r2SCAN meta-GGA run on Na₆FeS₄ (P6₃mc) (remark: doubtful: the run may have ended in a false, metastable or unconverged electronic or spin state) finished: D(E) averaged from about 0.4 eV below to about 0.4 eV above EF = 0.254 states/eV per atom, spin polarisation in the vicinity of the Fermi level = -99.99 %
HSE06 hybrid DFT run on Pd₂In₃ (P3̄m1), substitutional Nb impurity at the Pd site, 8.33% Nb substitution finished: D(E) averaged from about 0.4 eV below to about 0.4 eV above EF = 0.292 states/eV per atom
HSE06 hybrid DFT run on Ba₂Pt₂Ga₂SnPbGe₂ (C2) finished: D(E) averaged from about 0.4 eV below to about 0.4 eV above EF = 0.299 states/eV per atom, excess enthalpy over a mechanical mixture of Aem2 BaPtGaSnGe and Aem2 BaPtGaPbGe = 2.449 meV per atom
GGA-PBEsol run on Ti₃Rh₂Pt₂ (C2/m), substitutional Fe impurity at the Pt site, 1 out of 8 finished: D(E) averaged from about 0.4 eV below to about 0.4 eV above EF = 0.795 states/eV per atom
HISS run on ordered SnS₁.₇₅Te₀.₂₅ (Pm), neutral Sn vacancy defect (site 4 of 4), 24-atom host supercell finished: D(E) averaged from about 0.4 eV below to about 0.4 eV above EF = 0.001 states/eV per atom
r2SCAN meta-GGA run on Ru₃RhAl₄ (Fmmm) (remark: doubtful) finished: D(E) averaged from about 0.4 eV below to about 0.4 eV above EF = 0.543 states/eV per atom
HSE06 hybrid DFT run on Mn2Pd3Ag5Au (Cm) finished: D(E) averaged from about 0.4 eV below to about 0.4 eV above EF = 0.272 states/eV per atom, spin polarisation in the vicinity of the Fermi level = -14.01 %, largest on-site spin moment = 4.536 μB
r2SCAN meta-GGA run on Ca₉In₄N (P1̄), neutral native Ca interstitial, 28-atom host supercell finished: D(E) averaged from about 0.4 eV below to about 0.4 eV above EF = 0.682 states/eV per atom
r2SCAN+SOC run on Y₅Ir₂ (C2/c) finished: D(E) averaged from about 0.4 eV below to about 0.4 eV above EF = 0.902 states/eV per atom
r2SCAN+SOC run on V4MnAl (P4/mmm), Zr substituting for V (next to 4 Al, 1 Mn and 9 V), 1 in 16 finished: D(E) averaged from about 0.4 eV below to about 0.4 eV above EF = 0.990 states/eV per atom
HSE12 run on Sr₂PdAg₃Sb₄ (P4̄m2), substitutional Ni impurity at the Ag site (5-fold site), 6.67% Ni substitution finished: D(E) averaged from about 0.4 eV below to about 0.4 eV above EF = 0.301 states/eV per atom
rev-vdW-DF2 run on Ca₅Ga₂Al (Fmmm) finished: D(E) averaged from about 0.4 eV below to about 0.4 eV above EF = 0.848 states/eV per atom
HSE06 hybrid DFT run on Lu₅Si₃O (Fmmm) finished: D(E) averaged from about 0.4 eV below to about 0.4 eV above EF = 0.496 states/eV per atom
GGA-PBEsol run on SnSi5C3Ge3 (Pmm2), P substituting for C (site 1 of 3), 1 in 12 finished: D(E) averaged from about 0.4 eV below to about 0.4 eV above EF = 0.133 states/eV per atom
r2SCAN+D3(BJ)-ATM run on Ta₂WVS₈ (Pmm2), substitutional Cl impurity at the S site (next to 1 Ta and 2 V), 1 out of 16 finished: D(E) averaged from about 0.4 eV below to about 0.4 eV above EF = 0.348 states/eV per atom, spin polarisation in the vicinity of the Fermi level = -29.85 %, net spin magnetization integrated over the cell = 3.071 μB, largest on-site spin moment = 1.157 μB
r2SCAN meta-GGA run on SrMg₂InSn (I4mm) finished: D(E) averaged from about 0.4 eV below to about 0.4 eV above EF = 0.252 states/eV per atom